{"formula": "ScZnGe", "sg": "P63/mmc, hexagonal", "case": "antimony substitutional on germanium, 1/12 substitution", "xc": "DFT (LDA)", "density of states within about 0.4 eV of the Fermi energy [states/eV per atom]": 0.290}
{"formula": "copper carbodiimide (CuCN2)", "sg": "Cmcm, orthorhombic", "case": "2D sheet, 2-layer slab", "xc": "r2SCAN+D3(BJ)", "workfunction [eV]": 5.43}